Calculated properties

When PF on the (211) surface of rhodium is calculated with rev-vdW-DF2, the q_ads (Bader) is 0.06 e, the ΔΦ upon adsorption (1 adsorbate per 1.07 nm²) is 0.16 eV and the harmonic ν_max of the adsorbate is 757 cm⁻¹. We ran rev-vdW-DF2 on cyclo[CH2CH2CH2CH2CH2CH] adsorbed on Mo(110) and found that its q_ads (Bader) is -0.45 e, its ΔΦ upon adsorption (1 adsorbate per 1.12 nm²) is -0.69 eV and its harmonic ν_max of the adsorbate is 2971 cm⁻¹. We ran rev-vdW-DF2 on Al/Rh-terminated RhAl(110) with adsorbed CH3CCCCH2 and found that its q_ads (Bader) is -1.02 e, its ΔΦ upon adsorption (1 adsorbate per 1.01 nm²) is -0.64 eV and its harmonic ν_max of the adsorbate is 3105 cm⁻¹. We ran r2SCAN+rVV10 on tricarbonyl(2,3-dimethylbutadiene)ruthenium adsorbed on Ru(0001), with a quarter layer of O in hcp hollows (2×2) (coverage 0.99 per nm², intact) (remark: at best metastable, as a reacted form is lower in r2SCAN+rVV10) and found that its adsorbate net charge from Bader analysis is -1.21 e and its work function change upon adsorption is -1.10 eV. When atomic Cl adsorbed on Co/Si-terminated CoSi(100) precovered with 8.5 Cl per nm² (1.17 nm² cell) is calculated with rev-vdW-DF2 (remark: the surface itself rearranges; the layer rearranges into a higher form than its reference, and a lower one may exist), the q_ads (Bader) is -0.60 e, the adsorption-induced work function change is 0.15 eV and the harmonic ν_max of the adsorbate is 262 cm⁻¹. We ran r2SCAN+rVV10 on CF on hydroxylated α-quartz SiO2(0001) with 9.7 geminal (Q2) silanols per nm² (not dissociated, surface concentration 0.70E14 cm-2) (remark: at best metastable, as a reacted form is lower in r2SCAN+rVV10) and found that its adsorbate net charge from Bader analysis is -0.10 e, its adsorbate-induced shift of the vacuum level is 0.28 eV and its absolute Hirshfeld spin moment of the adsorbate is 0.84 μB. We ran r2SCAN+rVV10 on RuCp2 adsorbed on β-Si3N4(0001) with 6.0 F and 6.0 NH per nm² (not dissociated, surface concentration 0.67E14 cm-2) and found that its adsorbate net charge from Bader analysis is 0.04 e and its adsorbate-induced shift of the vacuum level is -0.17 eV. We ran rev-vdW-DF2 on CCC on the (211) surface of iridium and found that its q_ads (Bader) is -0.81 e, its ΔΦ upon adsorption (1 adsorbate per 1.09 nm²) is 0.04 eV and its harmonic ν_max of the adsorbate is 1396 cm⁻¹. We ran r2SCAN+rVV10 on phenol adsorbed on fluorinated α-Al2O3(0001), with 15.3 bridging F per nm² (not dissociated, surface concentration 0.73E14 cm-2) and found that its adsorbate net charge from Bader analysis is 0.04 e and its adsorbate-induced shift of the vacuum level is 0.01 eV. When atomic P adsorbed on Ru/Si-terminated CsCl-type RuSi(110) is calculated with rev-vdW-DF2, the q_ads (Bader) is -0.50 e, the ΔΦ upon adsorption (1 adsorbate per 0.97 nm²) is 0.03 eV and the harmonic ν_max of the adsorbate is 331 cm⁻¹. When SiHMe3 adsorbed on amorphous HfO2 with 6.7 OH per nm² (not dissociated, surface concentration 0.84E14 cm-2) is calculated with r2SCAN+rVV10 (remark: one small patch, and a learned potential made the glass), the adsorbate net charge from Bader analysis is 0.03 e and the adsorbate-induced shift of the vacuum level is -0.30 eV. When HfCp(NMe2)3 adsorbed on Si(111), with one H on each top Si atom (not dissociated, surface concentration 0.87E14 cm-2) is calculated with r2SCAN+rVV10, the adsorbate net charge from Bader analysis is 0.00 e and the adsorbate-induced shift of the vacuum level is -0.17 eV. We ran rev-vdW-DF2 on Ni/Si-terminated NiSi(111) with adsorbed CHNH2 and found that its q_ads (Bader) is -1.31 e, its ΔΦ upon adsorption (1 adsorbate per 1.16 nm²) is -0.85 eV and its harmonic ν_max of the adsorbate is 3341 cm⁻¹. When 3-hexyne adsorbed on bare Cu(111) (not dissociated, surface concentration 0.67E14 cm-2) is calculated with r2SCAN+rVV10, the adsorbate net charge from Bader analysis is -0.61 e and the work function change upon adsorption is -0.62 eV. When O2 adsorbed on the hydroxylated bixbyite In2O3 (111) surface (3.4 bridging OH nm⁻²) (not dissociated, surface concentration 0.56E14 cm-2) is calculated with r2SCAN+rVV10, the adsorbate net charge from Bader analysis is -0.03 e, the adsorbate-induced shift of the vacuum level is -0.04 eV and the absolute Hirshfeld spin moment of the adsorbate is 1.95 μB. We ran rev-vdW-DF2 on adsorbed Ta(CH3)4Cl on Al-terminated Al3Ta(110) and found that its q_ads (Bader) is -1.97 e, its ΔΦ upon adsorption (1 adsorbate per 1.4 nm²) is -0.29 eV and its harmonic ν_max of the adsorbate is 3009 cm⁻¹. We ran rev-vdW-DF2 on MoO2(NH) adsorbed on Mo/N-terminated β-Mo2N(001) and found that its q_ads (Bader) is -1.29 e, its ΔΦ upon adsorption (1 adsorbate per 1.08 nm²) is 0.18 eV and its harmonic ν_max of the adsorbate is 3414 cm⁻¹. We ran r2SCAN+rVV10 on HF adsorbed on bare tetragonal W2N(001), of the β-Mo2N type (coverage 0.68 per nm², intact) (remark: the surface is metastable, as it has a lower form; at best metastable, as a reacted form is lower in r2SCAN+rVV10) and found that its adsorbate net charge from Bader analysis is -0.12 e and its work function change upon adsorption is 0.04 eV. We ran rev-vdW-DF2 on NiCp adsorbed on Al/Ni-terminated NiAl(110) precovered with 2.1 I per nm² (slab area 0.94 × 10⁻¹⁴ cm² per cell) and found that its q_ads (Bader) is -0.61 e, its adsorption-induced work function change is -0.19 eV and its harmonic ν_max of the adsorbate is 3152 cm⁻¹. We ran rev-vdW-DF2 on adsorbed SiICH2CHCH2 on Si-terminated CoSi2(111) and found that its q_ads (Bader) is -0.83 e, its ΔΦ upon adsorption (1 adsorbate per 1.12 nm²) is -0.47 eV and its harmonic ν_max of the adsorbate is 2984 cm⁻¹.